The Ti(2p) photoemission peak of Si$_{4}$Ti$_{5}$ [No. 62] (reference: titanium, in space group 194) was studied in r²SCAN, where its Fermi-level-referenced binding energy (BE) equals 453.68 eV, its binding energy shift ΔE$_{B}$ equals -0.12 eV, its initial-state CLS equals -0.22 eV and its final-state part of the XPS binding energy shift equals 0.10 eV. Within r2SCAN+rVV10, LiBH$_{4}$·H$_{2}$O [No. 14] is found to have an average vibrational frequency of the lithium atoms of 353 cm⁻¹, an average vibrational frequency of the hydrogen atoms of 1417 cm⁻¹, an average vibrational frequency of the boron atoms of 562 cm⁻¹ and an average vibrational frequency of the oxygen atoms of 388 cm⁻¹. Within r²SCAN, LaAlWO6 [P312] (remark: without LO-TO splitting) is found to have an ω$_{max}$(Γ) of 823 cm⁻¹. Within r²SCAN, N$_{4}$SiSnZn$_{2}$ [No. 82] (at 300 K) is found to have a lattice thermal conductivity of 41 W/(m K), a k$_{L}$ (no isotope scattering) of 45 W/(m K), a κ$_{L}$ at 100 nm grain size of 12 W/(m K), a lattice component of thermal diffusivity of 17 mm²/s, a constant-volume heat capacity of 2.45 MJ/(m³ K) and a heat-capacity-weighted anharmonic phonon linewidth as a percentage of frequency of 0.76. Electrons in AgSnSbS4 [Imma] was studied in HSE06 + SOC, where its peak thermoelectric power factor per relaxation time at 300 K for a thermopower magnitude of 100 μV/K or more equals 2.5 ×10¹⁰ W/(m K² s) and its peak thermoelectric power factor per relaxation time at 600 K for a thermopower magnitude of 100 μV/K or more equals 10 ×10¹⁰ W/(m K² s). Within HSE, CrO$_{6}$SnSr$_{2}$ [No. 12] is found to have an ε$_{∞}$ of 4.75, a refraction index of 2.18, a birefringence of 0.130, a normal-incidence reflectance below the band gap of 0.138 and an electronic polarisability of 16.2 Å³ per formula unit. Cu$_{2}$O$_{10}$P$_{2}$U [No. 12] was studied in r²SCAN (remark: without LO-TO splitting), where its ω$_{max}$(Γ) equals 1127 cm⁻¹. GaNOZn [No. 26] (at 300 K) was studied in r²SCAN, where its third-order force as a percentage of the second-order force for classical thermal displacements equals 17, its percent of heat-carrying phonon scattering due to four-phonon processes equals 7 and its off-diagonal contribution to lattice thermal conductivity in percent equals 0.00. Within r²SCAN, LiH [Fm-3m] (at 300 K) is found to have a phonon frequency at 50% of cumulative κ$_{lat}$ (grain size 100 nm) of 242 cm⁻¹ and a phonon frequency at 90% of cumulative κ$_{lat}$ (grain size 100 nm) of 374 cm⁻¹. CdNa$_{2}$S$_{4}$Sn [No. 82] was studied in r²SCAN (remark: signs depend on the cell's orientation), where its frequency-doubling coefficient d$_{14}$ equals 9.19 pm/V and its frequency-doubling coefficient d$_{31}$ equals 0.93 pm/V. Mobile electrons in Ca$_{2}$LaO$_{6}$Sb [No. 14] was studied in HSE06 + SOC, where its S (600 K, doping 1e+18 cm⁻³) equals -590 μV/K, its S (600 K, doping 1e+19 cm⁻³) equals -394 μV/K, its S (600 K, doping 1e+20 cm⁻³) equals -218 μV/K and its S (600 K, doping 1e+21 cm⁻³) equals -109 μV/K. covellite CuS was studied in r2SCAN + SOC (remark: The undoped crystal's own electrons and holes change the coefficient by 10 μV/K or more up to 10²¹ per cm³ at 300 K, up to 10²¹ at 600 K and up to 10²¹ at 900 K, and the second set's often at heavier doping and lower temperature too. Those values hang on the overlap, and on giving electrons and holes the same relaxation time. r2SCAN can close a real gap. HSE06 gives these bands no gap), where its intrinsic charge-carrier density (n$_{i}$, 300 K) equals 7e+21 per cm³, its intrinsic charge-carrier density (n$_{i}$, 600 K) equals 7e+21 per cm³ and its intrinsic charge-carrier density (n$_{i}$, 900 K) equals 7e+21 per cm³.